Simulation summary

Compound, System, Functional, Remark, Result
Zr substituting for Ru at the Σ3 (111)[1-10] symmetric tilt grain boundary in CsCl-type RuAl, one solute atom per 0.62 nm², PBEsol, not checked against measurements, "E_seg,min (from a substitutional site in bulk RuAl, negative if bound) -0.33 eV"
W substituting for Ru at the coincidence interface of RuAl(110) with Ta-terminated WC-type TaN(0001), "substituting on the most open Ru site, one solute atom per 1.51 nm², matched at 6:10 surface cells, rotated by 24.7°, TaN strained by 1.6% and -0.5%", r2SCAN, "not checked against measurements; an idealized interface, with no sites tried inside the TaN", E_seg relative to a substitutional site in bulk RuAl (negative if bound) 0.32 eV